Formula, Space group, Case, Functional, Remark, Result
L12 Mg3In, Pm-3m, -, PET-OMAD-S (machine-learned potential), -, bulk modulus B 38 GPa
SnGe3Se3Te, Cm, -, r²SCAN, -, ΔE_f -0.19 eV/atom
barium tin telluride Ba₂SnTe₃, "C2/c, monoclinic", -, HSE, -, volume 40.7 A^3/atom
gallium aluminum antimonide Ga₂AlSb₃, "Cm, monoclinic", "neutral Va_Ga, relative to the pure elements, supercell of 36 atoms", AM05, doubtful: it includes the strain energy of another functional's geometry, formation enthalpy 2.10 eV
In2AlSb3, Imm2, "(010) surface, 6.8 Å film", HSE, -, "calculated direct gap E_g,dir 1.320 eV"
GaMo₂C MAX phase, "P6₃/mmc, hexagonal", -, PBEsol+DMFT, -, maximum dynamically screened moment of a d shell in the paramagnetic state 0.099 Bohr magnetons; max. instantaneous d moment 1.748 Bohr magnetons
lead mercury selenide PbHg₄Se₅, "Imm2, orthorhombic", "(100)-oriented surface, thickness t = 4.4 Å", HISS, doubtful: it includes the strain energy of another functional's geometry, surface energy σ 0.14 J m⁻²
intermetallic Co₅Pt₂, "C2/m, monoclinic", "(001)-oriented surface, thickness t = 11.4 Å", HSEsol, -, average DOS within approximately ±0.2 eV of the Fermi level 0.287 states/eV per atom; electron spin polarization in an energy window around E_F -28.72 %; maximum local spin moment 2.342 Bohr magnetons
FeAgCuO4, Imma, "neutral Cu vacancy, 28-atom cell, from the pure elements", GGA-PBEsol, -, formation enthalpy 1.74 eV
Ta5Au, Cmmm, -, MS-B86bl, -, average DOS within approximately ±0.2 eV of the Fermi level 0.911 states/eV per atom
In₄GeS₃, "I4/mmm, tetragonal", "(100)-oriented surface, thickness t = 13.9 Å", HISS, -, average DOS within approximately ±0.2 eV of the Fermi level 0.211 states/eV per atom
GeAsSe, "C2/m, monoclinic", "two-dimensional crystal, 5 layers thick", DFT-LDA, -, ionisation energy 4.59 eV
PdCu3, P63/mmc, "neutral H interstitial, 24-atom cell", rev-vdW-DF2, -, average DOS within approximately ±0.4 eV of the Fermi level 0.311 states/eV per atom
potassium barium bismuth oxide KBa₂BiO, "P4/mmm, tetragonal", "neutral Va_Bi, relative to the pure elements, supercell of 40 atoms", r2SCAN+D3(BJ)-ATM, -, formation enthalpy 3.95 eV
Ga₄Au₄PdNi₃Pt₄, "I4mm, tetragonal", -, GGA-PBEsol, -, aggregate compressional wave velocity V_P 4.184 km s⁻¹; polycrystalline shear wave velocity 1.886 km s⁻¹; Debye temperature from elastic constants 261.2 K
intermetallic La₂FeIn₈, "P4/mmm, tetragonal", "K_La, substituted fraction x = 1/8", HSE, not the ground state; doubtful, total spin moment m_s of the cell 11.59 Bohr magnetons
PtBr₂I₂, "P1̄, triclinic", "neutral I_Br (site 1 of 2), periodic cell with 30 atoms", HSE06+D3(BJ), -, calculated widest DOS gap near the Fermi level E_F 1.603 eV; calculated energy of the lowest unoccupied state relative to the highest occupied state 1.603 eV
UN2, Fm-3m, -, GGA-PBEsol, -, G_VRH 109.5 GPa; E_VRH 290.1 GPa; elastic stiffness constant C11 526.1 GPa; elastic stiffness constant C12 149.5 GPa; elastic stiffness constant C44 75.01 GPa; ν (Hill average) 0.324
vanadium tungsten boride V₂WB₆, "P6/mmm, hexagonal", "neutral W_V, periodic cell with 27 atoms", r²SCAN, -, average DOS within approximately ±0.4 eV of the Fermi level 0.427 states/eV per atom
cadmium lead oxide CdPbO₃, "R3̄, rhombohedral", -, MACE-MPA-0 (machine-learned potential), -, ΔE_f -1.11 eV/atom
Fe2Al, I4/mmm, "(110) surface, 10.1 Å film", HISS, -, calculated electronic band gap 0.00 eV
BiSb₂GaTe₆, "Cm, monoclinic", "two-dimensional crystal, 2 layers thick", PBEsol+D3(BJ), -, "calculated direct gap E_g,dir 0.454 eV"
Al2GaP2As, Imm2, "(010) surface, 3.9 Å film", rev-vdW-DF2, -, ionisation energy 5.88 eV
In₂NP, "Cm, monoclinic", "neutral Oᵢ, relative to the pure elements, supercell of 36 atoms", r²SCAN, -, formation enthalpy -1.53 eV